Computed values

| Compound | Space group | Method | States at the Fermi level [per eV per atom] |
|---|---|---|---|
| Cu2ZnAl | P4/mmm | r2SCAN | 0.18 |
| AlGa4Ni | I4/mcm, #140 | r2SCAN | 0.17 |